DFT results

We ran PET-OMat-S (machine-learned potential) on ZnPd₂CoSc₄ in R-3m, #166 and found that its heat of formation is -0.6 eV per atom.

When SrAg4Zn in P-6m2 is calculated with DFT (r2SCAN), the heat of formation is -0.2 eV per atom.

We ran MACE-MPA-0 (machine-learned potential) on PdPtSe₃S in P-1, #2 (ordered P-1 structure with 42% unlike-atom pairs) (remark: doubtful: it includes the strain energy of another functional's geometry) and found that its heat of formation is -0.3 eV per atom.

When YC in P-6m2, #187 is calculated with r2SCAN+SOC, the heat of formation is 0.2 eV per atom.

We ran MACE-MPA-0 (machine-learned potential) on Ga₂CdCoSr in P4/mmm, #123 and found that its heat of formation is -0.3 eV per atom.

We ran hybrid DFT (HSE06) on InAg₈ in I4/mmm, #139 and found that its heat of formation is 0.0 eV per atom.

When Co₃Ag₂ in I4/mmm, #139 is calculated with DFT-PBEsol, the heat of formation is 0.2 eV per atom.

When C₆H₁₄N₂Te₁₀ in P-1, #2 is calculated with r2SCAN+D4, the heat of formation is 0.2 eV per atom.